First-principles data

We ran PBEsol + non-self-consistent spin-orbit coupling on rescaled r2SCAN geometries on a freestanding 1.17-nm-diameter nanowire oriented along the [100] direction of orthorhombic PtSi in Pnma, #62 (40 atoms per unit cell, composition Pt₂₀Si₂₀, T = 300 K, transport along the wire axis) (remark: not checked against measurements; partly reconstructed from the ideal cut) and found that its ballistic conductance Gb is 4.40 G₀, its Sharvin conductance per unit area is 0.320 ×10¹⁵ S/m², its ratio of ballistic conductance per cross-sectional area to that of the bulk is 0.710 and its (σ/τ)/(σ/τ)_bulk at equal constant τ is 0.263.
We ran ωB97M-V//r2SCAN+rVV10 on the reaction SiH2Cl2(g) + NH2* → NH(SiH2Cl)* + HCl(g) (exchange with a surface group; the two bonds swap partners) at a surface Ga atom on otherwise unpassivated GaN(101̄0) surface (neighbouring N capped by H, 1.32 nm² simulation cell) (remark: not checked against measurements; a barrierless path may exist; a lower path may exist) and found that its activation energy from an intermediate is 1.53 eV, its transition-state energy relative to the separated reactants is -0.68 eV, its reverse activation energy from an intermediate is 1.17 eV and its overall activation energy, largest rise from any state to a later one, with desorption included is 1.72 eV.
We ran HSE06 on r2SCAN geometries on anatase TiO₂ (I41/amd) doped with F on 3.12% of the O sites (1.8×10²¹ cm⁻³) (periodic charge-neutral doping, pristine r2SCAN lattice constants, SOC not included) (remark: this method missed its lab check) and found that its optical effective mass m*_opt from rigidly filling the undoped host's conduction band with as many electrons is 1.01 m_e and its bare plasma energy for the same number of electrons in the rigid bands of the undoped host is 1.58 eV.
When the reaction Mo(PhEt)2* → Mo(PhEt)* + PhEt* on Mo(110) precovered with 1.1 PhEt per nm² (1.75 nm² cell, PhEt: ethylbenzene) is calculated with r2SCAN+rVV10//rev-vdW-DF2 (remark: the same calculation in rev-vdW-DF2 missed its lab check on clean surfaces' barriers; the clean surface's value is doubtful; only an estimate, as no saddle converged), the ΔΔE_TS (covered − clean, each vs. gas phase) is 0.34 eV.
We ran r2SCAN + transition-state theory with a kT/h prefactor on a regular Si-O bond near the interface of SiO2 on Si0.5Ge0.5(001) strained to Si (0.6 Å into the Si0.5Ge0.5 from interface 1, total charge 0, reaction: Si-O + NH3 → Si-NH2 + H-O) (remark: one path at one site in one model; the bonds that change differ from those named; more than one step, with one saddle converged; not checked against measurements) and found that its log10 of the forward rate constant (s⁻¹) from the ZPE-corrected barrier at 125 °C is -7.3 and its log10 of the forward rate constant (s⁻¹) from the ZPE-corrected barrier at 400 °C is 1.2.
When atomic N on free-standing single-layer MoSe₂ (adsorbate loading of 0.66 per nm²) is calculated with rev-vdW-DF2//r2SCAN+rVV10 (remark: not checked against measurements; at best metastable, as a reacted form is lower in r2SCAN+rVV10), the adsorption energy (negative if bound) is -2.42 eV and the Ead referenced to 0.5 N₂ is 2.74 eV.
We ran PBE0-D3(BJ)//ωB97X-D3(BJ) on the gas-phase abstraction SiH(N(CH3)2)3 + NH2 → SiH(N(CH2)(CH3))(N(CH3)2)2 + NH3 and found that its heat of reaction ΔH at 298 K is -68.7 kJ/mol.
We ran DD-r2SCAN + one-dimensional multiphonon theory with HSE06 coupling on a missing Si atom (VSi) in zircon-type ZrSiO₄ (μ_tot(q = -3) = 1 μB, μ_tot(q = -4) = 0 μB) (remark: one charge is never the lowest (negative U); from an extrapolated curve; other routes probably dominate; such values missed their lab check badly, and real capture can be far faster) and found that its hole capture cross section by direct multiphonon emission at 300 K for the defect in charge state -4 is 2.3e-21 cm².
When an H atom (neighbours Ga at 1.66 Å (which has 4 O), In at 2.03 Å (4 O), In at 2.37 Å (5 O); nearest O at 2.18 and 2.44 Å) at an O vacancy with one H 2.8 Å away (charge -1; as H on metal; the missing O was bonded to 3 In and 1 Ga; the metals nearest to the vacant site are Ga at 1.4 Å, In at 2.0 Å, In at 2.5 Å, In at 3.6 Å and Ga at 3.9 Å) in amorphous In-Ga-Zn-O (In:Ga:Zn = 3:1:1) is calculated with HSE06 on r2SCAN geometries (remark: such values missed their lab check, which had only other elements; a learned potential made the glass; metals trap two of the electrons, and in HSE06 such forms are almost never as stable as charge +1), the C_Q(²H) is 0.044 MHz and the quadrupolar asymmetry parameter ηQ is 0.47.
We ran r2SCAN+rVV10//rev-vdW-DF2 on the loss of one N atom from adsorbed HCN to the Al/Ru-terminated RuAl(110) surface, leaving CH* and N* (remark: not checked against measurements; the slab's lower magnetic state isn't used) and found that its reaction energy at infinite separation of the adsorbed species is -0.48 eV.
We ran HSE06 on Mg on Hf's site next to Ta on Hf's site in HfZrO4 in Pc (an ordered alloy, in its lowest form at each charge) (remark: the supercell may bias an open shell's anisotropy; not checked against measurements) and found that its ε(0/-1) − E_VBM at ΔV/V = -1.5% (hydrostatic) is 0.966 eV, its ε(0/-1) − E_VBM at ΔV/V = +1.5% (hydrostatic) is 0.952 eV, its ε(0/-1) − E_VBM at -2% biaxial (001) strain is 1.008 eV, its ε(0/-1) − E_VBM at +2% biaxial (001) strain is 0.927 eV, its defect level E(0/-1) − Ev, uniaxially stressed along [100] to -1% strain is 0.945 eV and its defect level E(0/-1) − Ev, uniaxially stressed along [100] to +1% strain is 0.970 eV.
We ran PBEsol + Kubo-Greenwood on randomly placed interstitial C atoms in Ru2Al3 in I4/mmm (6.0 per 100 lattice sites, atoms at rest, averaged over directions) (remark: not checked against measurements) and found that its electrical resistivity in the T → 0 limit is 180 μΩ-cm and its specific residual resistivity of the defects ρ0/c is 30 μΩ cm per % of sites.
We ran r2SCAN+rVV10 on the polar Pca2₁ phase of Hf₀.₅Zr₀.₅O₂ with 3.12 cat.% Sr and compensating vacancies on 1.56% of O sites (polar-phase (001) in-plane lattice, ε∥ = -2%, this phase in its lowest-energy epitaxial orientation, single quasirandom Zr₁₆Hf₁₅SrO₆₃ supercell) and found that its average volume per cation is 33.67 Å³ and its average in-plane stress (positive = tensile, negative = compressive) is -1.0 GPa.
We ran r2SCAN on Ar hopping between interstitial positions in GaAs (path: the lowest for long-range travel, charge 0) (remark: this method missed its lab check) and found that its lowest principal value of the migration dipole tensor, P_saddle − ⟨P_ground⟩ with the ground state averaged over its orientations (positive when it dilates the lattice) is -3.0 eV, its intermediate principal value of the saddle-point elastic dipole tensor relative to the orientation-averaged ground state (positive = expansive) is -1.2 eV and its ΔP_max, largest principal elastic dipole of the transition state after subtracting the orientation-averaged ground-state dipole (positive for dilatation of the crystal) is 10.7 eV.
When an ordered monolayer of the carboxylic acid C8H8O2 (R-COOH → RCOO* + ½ H2, R = benzyl) on Ta(110) (clean surface) is calculated with optB88-vdW on rev-vdW-DF2 geometries (remark: not checked against measurements; a small difference, which magnifies errors; at one density or more, a carboxylate has bent over, and binds through its carbon too), the ΔE_rxn per additional molecule for a coverage change from 3.72 to 4.35 nm⁻² (exothermic if negative) is -2.3 eV and the ΔE_rxn per additional molecule for a coverage change from 4.35 to 5.21 nm⁻² (exothermic if negative) is -1.3 eV.
When N on O's site next to interstitial Li in monoclinic HfO2 in P21/c (charge -1, spin 1/2, on the O site with 4 Hf at a mean 2.20 Å, about C1 symmetry, nucleus: O with 4 Hf at 2.10 to 2.27 Å, 2.22 Å from the atom with the most spin) is calculated with HSE06 (remark: this charge is never the stable one), the ¹⁷O principal hyperfine coupling constant (smallest in magnitude) is -1.64 MHz, the ¹⁷O A-tensor eigenvalue of intermediate magnitude is -2.63 MHz, the principal component of A(¹⁷O) with the largest absolute value is -25.5 MHz and the core-polarization contribution to the ¹⁷O isotropic hyperfine coupling constant is 5.06 MHz.
We ran rev-vdW-DF2 on the band of the antisymmetric N-H stretch of weakly hydrogen-bonded NH2 bonded to Si (one mode per cell) at the reacting site after the step N-H* + Hf(NMe2)4 → N-Hf(NMe2)3* + HNMe2 on β-Si3N4(0001) with 6.0 NH2 and 6.0 NH per nm² (1.5 nm² cell) (remark: such values missed their lab check in r2SCAN+rVV10; the product may have lower forms) and found that its harmonic frequency is 3490 cm-1.
We ran r2SCAN on an O atom (bonded to 2 Ga and 1 Zn; to 1 In, 2 Ga and 1 Zn without the defect; 2.90 Å from the defect) at an O vacancy holding two H (charge 0; as two H on metals; the missing O was bonded to 2 In and 1 Zn; nearest metals Zn at 2.0 Å, In at 2.1 Å, Zn at 2.9 Å, In at 3.1 Å and Zn at 3.4 Å) in amorphous In-Ga-Zn-O (In:Ga:Zn = 2:1:2) (remark: not checked against measurements; a learned potential made the glass; includes a lasting rearrangement of the glass; with the core hole its sign may differ) and found that its initial-state ΔBE(O 1s) vs. the O mean in the defect-free film is 0.36 eV and its initial-state O 1s core-level binding energy shift relative to the same atom in the defect-free structure is -0.18 eV.
When the etch step XeF2(g) → F (on 1 Si) + XeF (on 1 Ge) (XeF2 breaking its Xe-F bond) on Si₀.₅Ge₀.₅(100)-p(2×2) buckled-dimer surface, no adsorbates (simulation cell of 1.22 nm²) is calculated with r2SCAN+rVV10 (remark: not checked against measurements; no saddle was found; one random arrangement of the alloy), the Ea from the start of the path is 0.00 eV.
We ran r2SCAN on a Ga atom (bonded to 4 O; 3.57 Å from the defect) at an O vacancy (charge 0; the missing O was bonded to 2 In and 2 Ga; nearest metals Ga at 1.0 Å, Ga at 2.2 Å, In at 2.2 Å, In at 2.8 Å and Ga at 3.2 Å) in amorphous InGaO_x (In/Ga = 1/5) (remark: such values missed their lab check; a learned potential made the glass) and found that its C_Q(⁷¹Ga) is 20.8 MHz and its quadrupolar asymmetry parameter ηQ is 0.81.
We ran r2SCAN on HSE06 geometries on a Si dopant on a Ga site adjacent to a missing Ga atom (SiGa–VGa) in GaP (charge +1, spin 3/2, about Cs symmetry, nucleus: P with 4 Ga at 2.36 to 2.37 Å, 3.79 Å from the atom with the most spin, mean of 2 alike) (remark: the ground state is unsure; the isotropic part lacks core polarization) and found that its isotropic component of the phosphorus-31 hyperfine tensor is 15.0 MHz and its ³¹P dipolar HFC A_dip (A∥ = A_iso + 2A_dip) is 6.83 MHz.
We ran HSE06 on an O vacancy with added NH near the interface of amorphous Al2O3 on ZnO(11-20) (0.5 Å into the amorphous Al2O3 from interface 1) (remark: one site in one model; shallow levels aren't counted; its depth differs with its charge) and found that its preferred charge state in the p-type limit (Fermi level at the ZnO VBM) is 2 e and its q(EF = E_CBM), ZnO is 0.00 e.
When an atom of antimony in place of silicon at the coincidence boundary between Si-terminated (111) CoSi₂ and Ta-terminated (0001) TaN of the WC structure type (0.86 nm² of interface per solute atom, surface cell ratio 7:12, relative rotation 10.9°, residual TaN strain -2.2% / -2.2%) is calculated with PBEsol (remark: not checked against measurements; an idealized interface, with no sites tried inside the TaN), the lowest segregation energy, referenced to a substitutional site in bulk CoSi₂ (negative values favour segregation) is -0.27 eV.
We ran DD-PBE0 on HSE06 geometries on a F dopant on an O site adjacent to a Zn dopant on an Al site (FO–ZnAl) in alpha-Al₂O₃ in R3̄c, #167 (charge -1, spin 1/2, about C1 symmetry, nucleus: Al with 6 O at 1.85 to 1.98 Å, 4.71 Å from the atom with the most spin) (remark: this charge is never the stable one; the isotropic part lacks core polarization) and found that its isotropic hyperfine parameter a for ²⁷Al is 41.0 MHz and its b(²⁷Al) = (A∥ − A_iso)/2 is 1.64 MHz.
We ran LAK on r2SCAN geometries on an O atom (bonded to 4 In; 2.83 Å from the defect) at an O vacancy (charge 0; the missing O was bonded to 4 In; nearest metals In at 2.0 Å, In at 2.1 Å, In at 2.3 Å, In at 2.8 Å and In at 3.4 Å) in amorphous In₂O₃ (a-In₂O₃) (remark: such values missed their lab check; a learned potential made the glass; the structure isn't a minimum in HSE06; it may ionize in a larger cell) and found that its ¹⁷O QCC (C_Q) is 2.92 MHz.
We ran r2SCAN on a P dopant on an O site (PO) in cubic SrTiO₃ and found that its closest phosphorus–oxygen distance, charge state +7 is 1.53 Å and its P displacement from the ideal lattice site, charge state +7 is 1.07 Å.
We ran PBEsol on wurtzite AlN with 16.7% Mg and 16.7% Zr on the cation sublattice ((0001) epitaxial film, -1% biaxial strain, alloy modeled by one Al₃₂Mg₈Zr₈N₄₈ SQS, polarization reversal of 48 formula units along the lowest path found without constraints) (remark: not checked against measurements) and found that its transition-state energy for polarization switching, relative to the initial polar state is 65.1 meV per formula unit.
When a shorted SrRuO₃(001)/PbTiO₃(001)/SrRuO₃(001) MFM stack (tetragonal P4mm ferroelectric, RuO₂ electrode termination) (17 cation planes thick, ending in PbO, cubic perovskite SrRuO3 strained to fit the film, abrupt single-domain model, with La in place of all the outermost cations at its top interface, polarized away from the top interface, reached by spontaneous reversal from the opposite polarity, at the interface that the polarization points toward) is calculated with r2SCAN+rVV10 (remark: not checked against measurements; the film reconstructed here), the density of atomic contacts across the interface between film-side O and electrode-side Ru is 6.6 per nm², the shortest O(film)–Ru(electrode) distance is 2.13 Å, the mean contact distance between the film's oxygen and the electrode's ruthenium atoms is 2.13 Å, the density of atomic contacts across the interface between film-side Pb and electrode-side O is 26.6 per nm², the shortest Pb(film)–O(electrode) distance is 2.53 Å and the mean contact distance between the film's lead and the electrode's oxygen atoms is 2.53 Å.
When the reaction Ru(C6H6)(chd)(g) + 8 H2(g) → Ru(s) + C6H6(g) + 6 CH4(g) (chd: 1,3-cyclohexadiene) is calculated with r2SCAN+rVV10//rev-vdW-DF2 (remark: this method missed its lab check, putting depositions too far uphill), the electronic energy change of the reaction, ΔE is -8.15 eV, the reaction free energy ΔG(T = 200 °C, pi = 1 bar for each gas) is -6.33 eV, the reaction free energy ΔG(T = 300 °C, pi = 1 bar for each gas) is -6.19 eV and the reaction free energy ΔG(T = 400 °C, pi = 1 bar for each gas) is -6.02 eV.
We ran r2SCAN on an O atom (bonded to 1 In, 2 Ga and 1 Zn; 3.77 Å from the defect) at interstitial H (charge -1; as a hydroxyl; nearest metals Zn at 2.6 Å, In at 2.7 Å, Ga at 3.4 Å, Ga at 3.5 Å and Zn at 3.6 Å) in low-density a-InGaZnO₄ model with ρ = 5.24 g·cm⁻³ (remark: such values missed their lab check; a learned potential made the glass; metals trap two of the electrons, and in HSE06 such forms are almost never as stable as charge +1; includes a lasting rearrangement of the glass) and found that its ¹⁷O QCC (C_Q) is -3.42 MHz and its quadrupolar asymmetry parameter ηQ is 0.33.
When SiH₂I₂* ⟶ SiHI₂* + H* on a 5.1 nm⁻² F-precovered, Si-terminated IrSi(011) surface (b < a < c) (in-plane cell area 1.57 nm²) is calculated with harmonic transition-state theory on rev-vdW-DF2 (remark: this method missed its lab check on clean surfaces' barriers; the saddle is mainly another motion than the bond's breaking), the log10(k_rev/s⁻¹) at 300 °C, per site at unit coverages is -2.8.
When substitutional Co on Ir sites at the IrAl(110)/O-terminated α-quartz SiO₂(0001) coincidence interface (lowest-energy site, one solute atom per 1.27 nm², 10:6 surface unit cell match, twist angle 0°, SiO₂ strain 1.4% and -0.6%) is calculated with r2SCAN (remark: an idealized interface, with no sites tried inside the SiO2; the partner has distorted; the host has moments that may be an artifact), the shortest Co–Ir interatomic distance involving the solute is 2.58 Å, the shortest Co–Al interatomic distance involving the solute is 2.84 Å, the Bader charge of solute Co is 0.47 e, the Hirshfeld magnetic moment on the Co solute atom is 2.15 μB and the Voronoi cell volume of the Co solute is 17.7 Å³.